Calculated properties

Ru₂Al₃ (I4/mmm), Ru interstitial (Ruᵢ)
functional: PBEsol + dilute-defect thermodynamics
remark: not checked against measurements
effective E_f of the defect in stoichiometric material at low T: 6.06 eV

RuSi (Pm3̄m), missing Ru atom (VRu)
functional: r2SCAN + dilute-defect thermodynamics
remark: not checked against measurements
effective E_f of the defect in stoichiometric material at low T: 0.37 eV

OsSi (Pm-3m), Si on Os's site
functional: PBEsol + dilute-defect thermodynamics
remark: not checked against measurements
effective E_f of the defect in stoichiometric material at low T: 2.83 eV

Al₆Re (Cmcm), Al interstitial (Alᵢ)
functional: r2SCAN + dilute-defect thermodynamics
remark: not checked against measurements; a host atom left its site as it relaxed
effective E_f of the defect in stoichiometric material at low T: 1.24 eV

Al3Zr (Pm-3m), interstitial Al
functional: r2SCAN + dilute-defect thermodynamics
remark: not checked against measurements
effective E_f of the defect in stoichiometric material at low T: 3.45 eV